Calculations on the reaction O-SiH2(NEt2)* + H2 → O-SiH3* + HNEt2 (co-reactant's ligand exchange; following O-H* + SiH2(NEt2)2 → O-SiH2(NEt2)* + HNEt2; the grafted Si is bonded to one O of the surface) on hydroxylated α-cristobalite SiO2(101) (single silanols, 4.9 OH/nm²) (1.63 nm² surface cell) with HSE06-D3(BJ)//r²SCAN+rVV10 with a CCSD(T) cluster correction (remark: not checked against measurements) yield a pre-reaction adsorption energy (negative = energetically favorable) of -0.05 eV, an overall reaction energy ΔE (isolated reactants → isolated products) of 0.95 eV, a pre-desorption reaction energy E_rxn (vs. separated reactants) of 0.38 eV and a volatile by-product desorption energy of 0.56 eV.

Calculations on the etch step CF3I(g) → CF3 (on 1 O) + I (on 3 In) (CF3I breaking its C-I bond) on bare bixbyite In2O3(111) (1.78 nm² cell) with RPBE//r²SCAN+rVV10 (remark: not checked against measurements) yield an energy of adsorption before reaction (negative = favourable) of 0.06 eV and a reaction energy from separated reactants to product of -2.14 eV.

With HSE06-D3(BJ)//r²SCAN+rVV10, we obtain for the etch step SF6(g) → 2 F (each on 2 Hf) + SF4 (on 1 O), with the surface's O-Hf formed, and Hf-O parted (SF6 breaking its S-F bond) on clean (001)-oriented slab of monoclinic HfO2 (surface unit cell of 1.06 nm²) (remark: not checked against measurements; the surface is metastable, as it has a lower form) an adsorption energy of the reactant in the initial state, negative when bound of -0.34 eV and a reaction energy from the separated reactants to the product of -3.54 eV.

Calculations on the reaction N-SiH2Me* + NH3 → N-SiHMe(NH2)* + H2 (co-reactant's ligand exchange; following N-H* + SiH3Me → N-SiH2Me* + H2; the grafted Si is bonded to one NH of the surface) on β-Si3N4(0001) with 6.0 NH2 and 6.0 NH per nm² (1.50 nm² cell) with rev-vdW-DF2//r²SCAN+rVV10 (remark: not checked against measurements) yield a pre-reaction adsorption energy (negative = energetically favorable) of -0.26 eV, an overall reaction energy ΔE (isolated reactants → isolated products) of -0.44 eV, a reaction energy from separated reactants to separated products at the most favorable site found of -0.52 eV, a pre-desorption reaction energy E_rxn (vs. separated reactants) of -0.50 eV and a volatile by-product desorption energy of 0.06 eV.

Calculations on the reaction SiH3Cl(g) → SiH3* + Cl* (dissociative adsorption) at two top atoms that face each other across a trough (bare Si and bare Si) on H/Si(110) surface, H-covered everywhere but the reaction site (surface cell area 1.25 nm²) with rev-vdW-DF2//r²SCAN+rVV10 (remark: not checked against measurements) yield a ΔE_ads before reaction (negative if bound) of -0.25 eV and a reaction energy relative to the separated reactants of -2.35 eV.

Calculations on the etch step (*Ge)Ge(OH)3 + HCl(g) → *GeH + GeCl(OH)3(g) (HCl breaking the last Ge-Ge back bond) on H/Ge(111) at a coverage of one H on every top-layer Ge atom (1.25 nm² supercell) with RPBE//r²SCAN+rVV10 (remark: not checked against measurements) yield an energy of adsorption before reaction (negative = favourable) of -0.13 eV, an overall reaction energy (isolated reactants to isolated products) of -0.28 eV, an energy change on forming the adsorbed products from the separated reactants of -0.02 eV and a desorption energy E_des of the volatile product of -0.26 eV.

With rev-vdW-DF2//r²SCAN+rVV10, we obtain for the reaction SiH2Cl2(g) + NH2* → NH(SiH2Cl)* + HCl(g) (exchange with a surface group; the molecule's Si atom gives one of its own H atoms to the leaving group, and takes the surface's) at a surface Ga atom on (0001) surface of GaN, hydrogen-terminated away from the reaction site (H adatoms at 0.75 per surface atom, one of them on an adjacent Ga, 1.05 nm² cell) (remark: not checked against measurements; the surface rearranged as it relaxed) a ΔE_ads before reaction (negative if bound) of -0.55 eV.

Calculations on the etch step CH3F(g) → CH3 (on 1 O) + F (on 2 Sr), with the surface's Ti-O parted (CH3F breaking its C-F bond) on clean SrO-terminated (001) surface of tetragonal SrTiO3 (surface unit cell of 1.21 nm²) with ωB97M-V//r²SCAN+rVV10 (remark: not checked against measurements) yield an adsorption energy of the reactant in the initial state, negative when bound of -0.44 eV and a reaction energy from the separated reactants to the product of -1.67 eV.